crystal  space group  case  functional  work function Φ [eV]  experiment
Fe2Er2Si2C(100)  C2/m  top layer Si, then Fe  r²SCAN  4.54  -
yttrium bismuth oxide Y2BiO5  P21/c  (102) facet, top layer YBi, then 10 O  r²SCAN  3.99  -
intermetallic Ag3Sn(001)  I4/mmm  top layer a half-occupied layer of AgSn, then 2 Ag  r²SCAN  4.29  -
magnesium nickel iridium boride Mg2NiIr5B2  P4/mbm  (100) facet, top layer B, then Ir  r²SCAN  5.20  -
barium copper silver phosphide BaCu5AgP2  P4/mmm  (100) facet, top layer Cu3P2, then BaCu2Ag  r²SCAN  5.09  -
calcium palladium germanide Ca2Pd2Ge  Fdd2  (010) facet, top layer a half-occupied layer of Ge, then Ca  r²SCAN  3.24  -
intermetallic Sr2LaPt(100)  P4/nmm  top layer Sr2LaPt, then Sr2LaPt  r²SCAN  2.68  -
intermetallic La2Pd3ZnSn4(001)  P-4m2  top layer La, then Sn  r²SCAN  2.49  -
intermetallic Pt2In3(01-11)  P-3m1  top layer In, then Pt  r²SCAN  4.21  -
Mg2Si5N8  Cc  (001) surface, ending in Si over N  r²SCAN  5.41  -
yttrium rhodium copper silicide Y2Rh2CuSi3  Amm2  (011) facet, top layer Y, then Rh, Si and Si  r²SCAN  3.35  -
intermetallic Hf3Mn2Ga6(001)  Pmmn  top layer Ga, then Ga and 4 Mn  r²SCAN  4.47  -
vanadium boride V3B4  Immm  (011) facet, top layer V, then V and B  r²SCAN  4.01  -
magnesium titanium vanadium oxide MgTi3V5O16  P1  (001) facet, top layer 2 O (out of 3 O), then O  r²SCAN  5.90  -
ε-Fe2N-type W2C(0001)  -  top layer a half-occupied layer of C, then 3 W  r²SCAN  5.32  W2C (phase not stated): work function = 4.58 eV (Richardson constant 190 A/cm2K2)
intermetallic CePt4In(111)  F-43m  top layer a half-occupied layer of In, then 3 Pt  r²SCAN  4.42  -